When Si at the Σ13 (431)[-111] symmetric tilt grain boundary in fcc Cu (one solute atom per 0.98 nm²) is calculated with r2SCAN (remark: this method missed its lab check), the min E_seg vs. substitutional solute in bulk Cu (E_seg < 0: segregation favored) is -0.36 eV.

We ran r2SCAN on Bi at the coincidence boundary between Cu (111) and hexagonal wurtzite AlN (000-1) terminated by N (substituting for Cu 1.5 Å from the interface plane, one solute atom per 0.72 nm², matched at 13:9 surface cells, rotated by 13.9°, AlN strained by -2.2% and -2.2%) (remark: not checked against measurements; an idealized interface, with no sites tried inside the AlN; the cell's two interfaces act on each other across the thin layer; may depend strongly on the coverage; the solute relaxes over 1 Å off that site) and found that its segregation energy from substitutional solution in bulk copper (negative when the solute is bound) is -1.77 eV.

When Zn at the Cu(111)/Ta-terminated rock-salt TaN(111) coincidence interface (substituting on the most open Cu site, one solute atom per 0.72 nm², matched at 13:9 surface cells, rotated by 13.9°, TaN strained by -2.3% and -2.3%) is calculated with r2SCAN (remark: not checked against measurements; an idealized interface, with no sites tried inside the TaN; the partner has distorted), the segregation energy from substitutional solution in bulk copper (negative when the solute is bound) is -0.06 eV.

When Y at the coincidence interface of Cu(111) with N-terminated TiN(111) (one solute atom per 0.66 nm², matched at 4:3 surface cells, rotated by 30°, TiN strained by -2.4% and -2.4%) is calculated with PBEsol (remark: not checked against measurements; an idealized interface, with no sites tried inside the TiN; may depend strongly on the coverage; the two sides sheared, so it depends on the coverage), the min E_seg vs. substitutional solute in bulk Cu (E_seg < 0: segregation favored) is -2.38 eV.